Simulation summary

With r2SCAN+rVV10, we obtain for Rb3AuSn4 (space group Imm2) a formation energy of -0.35 eV per atom.

Calculations on rock-salt YAs (space group Fm-3m) with r²SCAN yield a phonon-limited resistivity at 300 K along the best direction in r2SCAN of 35.63 μΩ cm, a ratio of the highest to the lowest resistivity by direction in r2SCAN of 1, a phonon-limited resistivity at 77 K by Ziman's formula in r2SCAN of 4.55 μΩ cm, a rise of the phonon-limited resistivity with temperature at 300 K in r2SCAN of 0.37 % per K, a Drude lifetime of the electrons at 300 K in r2SCAN of 46.3 fs and a plasma energy in r2SCAN of 1.72 eV.